formula; symmetry; system; functional; result
intermetallic FePd3Cu; Cmcm; (010) face, film thickness 8.9 Å; r2SCAN; "average nearest-neighbour interatomic distance 2.582 Å; height difference between the highest and lowest nuclei in the film 6.837 Å; closest atom–atom distance 2.564 Å"
intermetallic ScPd6Sn2; P-62m; (10-10) face, film thickness 19.4 Å; r2SCAN; "average nearest-neighbour interatomic distance 2.666 Å; height difference between the highest and lowest nuclei in the film 17.37 Å; closest atom–atom distance 2.607 Å"
intermetallic Mg3La3Ir2Au; P-62m; (10-10) face, film thickness 13.1 Å; r2SCAN; "average nearest-neighbour interatomic distance 2.774 Å; height difference between the highest and lowest nuclei in the film 12.47 Å; closest atom–atom distance 2.629 Å"
ScTeI; P3m1; sheet, 2 layers; r2SCAN+D3(BJ); "average nearest-neighbour interatomic distance 2.898 Å; thickness between the outermost atoms 10.30 Å; average interlayer spacing 6.877 Å"
Al2InAs2Sb; I-4m2; (100) face, film thickness 6.3 Å; HSE06; "average nearest-neighbour interatomic distance 2.533 Å; height difference between the highest and lowest nuclei in the film 4.839 Å; closest atom–atom distance 2.446 Å"
Y6CSe3S2; C2/m; (010) face, film thickness 11.6 Å; r2SCAN; "average nearest-neighbour interatomic distance 2.627 Å; height difference between the highest and lowest nuclei in the film 10.09 Å; closest atom–atom distance 2.388 Å"
intermetallic BaAuGa; P2_13; (001) face, film thickness 10.4 Å; r2SCAN; "average nearest-neighbour interatomic distance 2.759 Å; height difference between the highest and lowest nuclei in the film 8.739 Å; closest atom–atom distance 2.492 Å"
Au12Ge (gold germanide); Im-3; (001) face, film thickness 7.7 Å; r2SCAN; "average nearest-neighbour interatomic distance 2.698 Å; height difference between the highest and lowest nuclei in the film 7.244 Å; closest atom–atom distance 2.575 Å"